{"compound": "AgSb", "space_group": "#63", "method": "rSCAN", "N(E) within ~0.2 eV of E_F [states/eV per atom]": 0.451, "average Fermi velocity [10⁵ m/s]": 9.649}
{"compound": "Ti3Au", "space_group": "#123", "method": "r2SCAN+rVV10", "N(E) within ~0.2 eV of E_F [states/eV per atom]": 1.020, "average Fermi velocity [10⁵ m/s]": 1.942}
{"compound": "Mg2Cu", "space_group": "#164", "method": "r2SCAN+D3(BJ)", "N(E) within ~0.2 eV of E_F [states/eV per atom]": 0.336}
{"compound": "In5GeS4", "space_group": "#87", "method": "r2SCAN", "N(E) within ~0.2 eV of E_F [states/eV per atom]": 0.238}
{"compound": "V6AgAu", "space_group": "Pm-3", "method": "PBEsol", "N(E) within ~0.2 eV of E_F [states/eV per atom]": 1.715}
{"compound": "InAuAs2", "space_group": "C2/m", "system": "+1.6% biaxial strain in the (001) plane", "method": "r2SCAN", "N(E) within ~0.2 eV of E_F [states/eV per atom]": 0.225, "average Fermi velocity [10⁵ m/s]": 9.071, "E(ε) − E(0) [meV per atom]": 4.228, "⟨σ_∥⟩ (tension positive) [GPa]": 1.916}
{"compound": "Ca2LaInSi", "space_group": "#107", "system": "biaxially strained by -1% in the (001) plane", "method": "v2-sregTM", "N(E) within ~0.2 eV of E_F [states/eV per atom]": 0.985}
{"compound": "Hf2VIn", "space_group": "#123", "method": "HSE06", "N(E) within ~0.2 eV of E_F [states/eV per atom]": 0.568, "average Fermi velocity [10⁵ m/s]": 5.254}
{"compound": "SrFe2Se6", "space_group": "#162", "method": "optB86b-vdW+SOC", "N(E) within ~0.2 eV of E_F [states/eV per atom]": 0.787, "maximum site-projected spin moment [Bohr magnetons]": 0.835, "maximum absolute local orbital moment [Bohr magnetons]": 0.064}
{"compound": "Co3Fe2Pt", "space_group": "#156", "method": "PBEsol", "N(E) within ~0.2 eV of E_F [states/eV per atom]": 1.052, "DOS spin polarization near E_F [%]": -65.08, "shear modulus (VRH average) [GPa]": 62.61, "aggregate Young's modulus Y (VRH) [GPa]": 172.0, "second-order elastic constant C11 [GPa]": 363.8, "second-order elastic constant C12 [GPa]": 153.1}
{"compound": "Ag5Li3", "space_group": "#123", "system": "biaxially strained by -1% in the (110) plane", "method": "r2SCAN", "N(E) within ~0.2 eV of E_F [states/eV per atom]": 0.326, "E(ε) − E(0) [meV per atom]": 1.199, "⟨σ_∥⟩ (tension positive) [GPa]": -0.632}
{"compound": "Zr6CuSn", "space_group": "Pm-3", "method": "PBEsol", "N(E) within ~0.2 eV of E_F [states/eV per atom]": 0.680}
{"compound": "Co6CuAu", "space_group": "#10", "method": "PBEsol", "N(E) within ~0.2 eV of E_F [states/eV per atom]": 1.052, "DOS spin polarization near E_F [%]": -69.66, "maximum site-projected spin moment [Bohr magnetons]": 1.650}
{"compound": "Co7Cu", "space_group": "Fm-3m", "method": "r2SCAN", "N(E) within ~0.2 eV of E_F [states/eV per atom]": 0.890, "DOS spin polarization near E_F [%]": -68.80, "maximum site-projected spin moment [Bohr magnetons]": 1.892}
{"compound": "MoOs3", "space_group": "#59", "method": "HSE12s", "N(E) within ~0.2 eV of E_F [states/eV per atom]": 0.646}
{"compound": "NbV4Co", "space_group": "#216", "method": "LDA", "N(E) within ~0.2 eV of E_F [states/eV per atom]": 1.377, "DOS spin polarization near E_F [%]": 2.30, "maximum site-projected spin moment [Bohr magnetons]": 0.554}
{"compound": "HfZrIr2Co2Cd2", "space_group": "#115", "method": "LDA", "N(E) within ~0.2 eV of E_F [states/eV per atom]": 0.399}
{"compound": "FeRh3Al2", "space_group": "#123", "system": "biaxially strained by -2.4% in the (001) plane", "method": "PBEsol", "N(E) within ~0.2 eV of E_F [states/eV per atom]": 0.507, "DOS spin polarization near E_F [%]": -53.25, "maximum site-projected spin moment [Bohr magnetons]": 3.070, "MAE (positive for easy axis) [meV per atom]": 0.004, "volumetric magnetocrystalline anisotropy K_mc (positive for easy axis, negative for easy plane) [MJ/m³]": 0.045, "orbital magnetic moment μ_L of the most magnetic species [Bohr magnetons]": 0.051}
{"compound": "Mn2Rh3Sb", "space_group": "P-3m1", "system": "+3% biaxial strain in the (0001) plane, other dimensions held", "method": "AM05", "N(E) within ~0.2 eV of E_F [states/eV per atom]": 0.597, "DOS spin polarization near E_F [%]": -0.26, "maximum site-projected spin moment [Bohr magnetons]": 3.786}
{"compound": "TiMnCo4", "space_group": "#216", "system": "biaxially strained by -1.5% in the (001) plane", "method": "r2SCAN", "remark": "doubtful", "N(E) within ~0.2 eV of E_F [states/eV per atom]": 0.821, "DOS spin polarization near E_F [%]": -54.06, "maximum site-projected spin moment [Bohr magnetons]": 3.492}
{"compound": "Sr2Zn3Al", "space_group": "P-6m2", "system": "+2% biaxial strain in the (11-20) plane, other dimensions held", "method": "WC", "N(E) within ~0.2 eV of E_F [states/eV per atom]": 0.646}
{"compound": "Zr3Se2", "space_group": "I4/mmm", "system": "at 3 GPa", "method": "LDA", "N(E) within ~0.2 eV of E_F [states/eV per atom]": 0.484}
{"compound": "CoPtNi2Si4", "space_group": "#107", "system": "under biaxial strain of +2.4% in the (001) plane, other dimensions fixed", "method": "r2SCAN+rVV10+SOC", "N(E) within ~0.2 eV of E_F [states/eV per atom]": 0.314, "E(ε) − E(0) [meV per atom]": 17.89, "⟨σ_∥⟩ (tension positive) [GPa]": 9.393}
{"compound": "ordered Zr0.5Ti0.5Se2", "space_group": "#10", "system": "under biaxial strain of -3% in the (001) plane, other dimensions fixed", "method": "LDA", "N(E) within ~0.2 eV of E_F [states/eV per atom]": 0.251, "E(ε) − E(0) [meV per atom]": 14.36, "⟨σ_∥⟩ (tension positive) [GPa]": -3.806}
{"compound": "Ni3Cu2Zn3", "space_group": "#71", "method": "r2SCAN", "N(E) within ~0.2 eV of E_F [states/eV per atom]": 0.345}
{"compound": "L12 HfPt3", "space_group": "#221", "method": "GW (G0W0@PBEsol)", "N(E) within ~0.2 eV of E_F [states/eV per atom]": 0.048}
{"compound": "Ru4PtGa5", "space_group": "#123", "method": "HSE06", "N(E) within ~0.2 eV of E_F [states/eV per atom]": 0.423}
{"compound": "TaRu3", "space_group": "#25", "method": "LDA (VWN)", "N(E) within ~0.2 eV of E_F [states/eV per atom]": 0.969, "average Fermi velocity [10⁵ m/s]": 3.727}
{"compound": "Sc4BSb2", "space_group": "I4/mmm", "method": "N12", "N(E) within ~0.2 eV of E_F [states/eV per atom]": 0.694, "shear modulus (VRH average) [GPa]": 37.56, "aggregate Young's modulus Y (VRH) [GPa]": 97.27, "second-order elastic constant C11 [GPa]": 183.8, "second-order elastic constant C12 [GPa]": 19.15, "second-order elastic constant C13 [GPa]": 28.61}
{"compound": "Ti4CuNi", "space_group": "P4/mmm", "system": "at 4 GPa", "method": "r2SCAN", "N(E) within ~0.2 eV of E_F [states/eV per atom]": 0.603}
{"compound": "Zn2InAs2", "space_group": "#139", "method": "PBEsol", "N(E) within ~0.2 eV of E_F [states/eV per atom]": 0.346}
{"compound": "Cr3Si-type Nb3Al", "system": "-0.5% [001] uniaxial strain", "method": "rVV10", "N(E) within ~0.2 eV of E_F [states/eV per atom]": 1.547}